Calculated properties

the third transition state in the aqueous cleavage of the Si-Ge bond of SiH2(OH)-Ge(GeH3)3 (a cluster model of SiGe) by F⁻ (3 further explicit waters, etchant at 1 mol/L, associative path; at this point: H transfer) was studied in B3LYP-D4/C-PCM, where its Si–Ge distance to the leaving group equals 4.113 Å and its absolute value of the imaginary frequency equals 1344 cm^-1.
Within B3LYP-D4/C-PCM, the third transition state in the aqueous oxidation of the Si-Ge bond of Si(GeH3)2(OH)-GeH3 (a cluster model of SiGe) by H2O2 (3 further explicit waters, etchant at 1 mol/L, multistep oxidation; at this point: Ge-O forms, Si-Ge breaks, O-O breaks and 3 H transfers) is found to have a Si–Ge distance to the leaving group of 2.545 Å and an absolute value of the imaginary frequency of 384 cm^-1.